Calculated properties

Formula	Symmetry	Method	Remark	Formation enthalpy [eV per atom]	lab value
SnGeSi2P4	I-4	RPBE	doubtful: it includes the strain energy of another functional's geometry	0.10	-
AlMoTi	P3m1, no. 156	PET-OMat-S (machine-learned potential)	-	0.01	-
A15 PtTi₃	-	DFT (PBEsol)	doubtful: it includes the strain energy of another functional's geometry	-0.68	-
beta-moly disilicide	-	PET-OMat-S (machine-learned potential)	-	-0.45	MoSi2 (tetragonal, I4/mmm): formation enthalpy -131.5 kJ/mol
ordered Si₀.₅Ge₀.₅	P3̄m1, no. 164	PET-MAD-S 1.6 (machine-learned potential)	-	0.02	-
Hg₄Mg₂S₃Se₃	P3m1, no. 156	BLYP	doubtful: it includes the strain energy of another functional's geometry	-0.46	-
NbCu	P-6m2	DFT (PBE)	-	0.24	-
ordered AlIn₀.₅Ga₀.₅O₃	P6̄m2, no. 187	rSCAN	doubtful: it includes the strain energy of another functional's geometry	-2.28	-